Computed values

Within r2SCAN+rVV10, a substitutional mercury impurity at the zinc site in ordered Mg1.5Zn0.5ScAu [P-4m2] (1 in 4) is found to have a substitution energy E_sub of -0.17 eV.